DFT results

| Compound | Space group | Case | Method | Calculated band gap [eV] |
|---|---|---|---|---|
| TiPtS2Te2 | P3m1 | at the lattice parameters of SnPtS2Te2 | MVS | 0.0 |